Calculated properties

molybdenum disulfide, 2D slab
functional: DFT (PBEsol)
EA: 4.18 eV

Hf₂ZrSeS₅, 2D slab
functional: PET-MAD-S 1.6 (machine-learned potential)
E_form: -1.77 eV atom⁻¹

Ag4SeTe [Pc], (010) surface, 8.7 Å film
functional: SCAN
EA: 4.27 eV

ZrNi, (001) film, about 8 Å thick, with Al for the outermost Ni
functional: DFT (PBE)
D(E) averaged from about 0.2 eV below to about 0.2 eV above E_F: 0.975 states/eV per atom

ordered Na₂S₀.₅Se₀.₅ (101) surface [P4/mmm, no. 123], t_film = 7.7 Å
functional: PBE+D3(BJ)
theoretical bandgap: 2.24 eV

AlGa3Sb4 [P3m1]
functional: DFT (PBE)
remark: doubtful: the cell and its end members may not have kept one structure
mixing energy relative to AlSb and GaSb in the P63mc structure: 1.555 meV per atom

ordered PtGe₀.₅Si₀.₅ [P2₁/c, no. 14]
functional: DFT (PBEsol)
D(E) averaged from about 0.4 eV below to about 0.4 eV above E_F: 0.265 states/eV per atom

scandium aluminate [R32, no. 155], substitutional zinc on the aluminum site, 1 out of 8
functional: r2SCAN meta-GGA
lattice parameter along the a axis: 5.091 angstrom
cell length c: 13.68 angstrom
average nearest-neighbor distance at the 6-coordinate dopant site: 2.095 angstrom
relative change in volume per atom: 1.345 %